ordered Ga0.5Al0.5N(110) surface [P4/mmm], thickness t = 8.3 Å by GGA-PBE (remark: doubtful: it includes the strain energy of another functional's geometry) => surface energy 0.91 J m-2
TiScN2 [P3m1] by GGA-PBE => density of states N(E) averaged over approximately EF ± 0.4 eV 0.273 states/eV per atom
ZrHf2Se3Te3 [Cm] by PET-MAD-S 1.6 (machine-learned potential) (remark: doubtful: it includes the strain energy of another functional's geometry) => enthalpy of formation -1.27 eV atom⁻¹
β-AuTi3 by r²SCAN => unit-cell edge length a 5.088 Å; vs observed: a = 5.094 Å (A15)
MnCo [Pm-3m] by MACE-MPA-0 (machine-learned potential) => mean atomic volume 11.9 Å³/atom
trigonal Te [P3121], I_Te, on 1 of 27 sublattice sites by r²SCAN+D3(BJ) (remark: doubtful: it includes the strain energy of another functional's geometry) => ΔE_sub 0.36 eV
MnLaAs, slab cut parallel to the (100) plane, ca. 8 Å thick, in the ordered crystal's own setting, outermost La sites occupied by Y by GGA-PBEsol => workfunction 3.29 eV
orthorhombic ZnGeN2(100) surface, thickness t = 10.9 Å by revPBE+D3(BJ) (remark: doubtful: it includes the strain energy of another functional's geometry) => surface energy 2.15 J m-2
Ta2Co [I4/mcm] by GGA-PBE => density of states N(E) averaged over approximately EF ± 0.4 eV 0.947 states/eV per atom
NbSe2, sheet by GGA-PBE => workfunction 4.92 eV
MoW2GeSi5(010) surface [Cm], thickness t = 4.6 Å by GGA-PBE => workfunction 4.53 eV
TiN(10-10) surface [P63/mmc], thickness t = 5.0 Å by r²SCAN => density of states N(E) averaged over approximately EF ± 0.2 eV 0.320 states/eV per atom
fcc Ni by DFT-LDA => magnetization M 0.63 Bohr magnetons per atom; vs observed: saturation moment per atom 0.61 μB (fcc)
MgGeO2(001) surface [Pnma], thickness t = 10.1 Å by r²SCAN => mean NN distance 1.890 Å, slab thickness between the outermost nuclei 8.748 Å, shortest interatomic distance d_min 1.823 Å
Ge2SiC [P3m1], Al_Si (next to 4 C), on 1 of 8 sublattice sites by MACE-MPA-0 (machine-learned potential) => ΔE_sub -0.14 eV
WTaSi4(010) surface [Cmmm], thickness t = 4.0 Å by GGA-PBE => workfunction 4.39 eV
ordered Zr0.5Ti0.5GeSi(100) surface [C2], thickness t = 4.4 Å by GGA-PBEsol => density of states N(E) averaged over approximately EF ± 0.2 eV 0.575 states/eV per atom
AlNi, slab cut parallel to the (110) plane, ca. 12 Å thick, outermost aluminum exchanged for iron by revPBE => density of states N(E) averaged over approximately EF ± 0.2 eV 0.630 states/eV per atom, spin polarization near EF -38.43 %, largest single-site spin moment (m_max) 3.024 Bohr magnetons
L12 FeNi3(111) surface [Pm-3m], thickness t = 8.1 Å by GGA-PBEsol => density of states N(E) averaged over approximately EF ± 0.2 eV 0.818 states/eV per atom, spin polarization near EF -67.70 %, largest single-site spin moment (m_max) 2.912 Bohr magnetons
ordered Sc0.8Al0.2N [I4/m] by GGA-PBEsol => isotropic shear modulus μ (Hill approximation) 162.9 GPa, VRH-averaged elastic modulus E 392.4 GPa, elastic modulus C11 428.7 GPa, elastic modulus C12 122.7 GPa, elastic modulus C13 118.1 GPa
InGaAlP3 [Imm2], (010) surface, 8.0 Å film by GGA-PBEsol => EA 4.18 eV
MoNbS2Se2 [P3m1], Cl_Se (next to 3 Mo), on 1 of 8 sublattice sites by GFN1-xTB (tight binding) (remark: doubtful: the average over energy may be far from the value at the Fermi level itself, and can even change the other way) => density of states N(E) averaged over approximately EF ± 0.4 eV 0.514 states/eV per atom
Ru2PtNi [P3m1], (11-20) surface, 6.7 Å film by GGA-PBEsol => density of states N(E) averaged over approximately EF ± 0.2 eV 1.516 states/eV per atom
rock-salt ScN [Fm-3m], (001) surface, 20.3 Å film by GGA-PBE => mean NN distance 2.226 Å, slab thickness between the outermost nuclei 17.94 Å, shortest interatomic distance d_min 2.181 Å